MACE-MPA-0 (machine-learned potential) gives the (101) face of titanium diantimonide (I4/mcm) (11.0 Å thick film) a surface energy per unit area of 0.81 J m-2.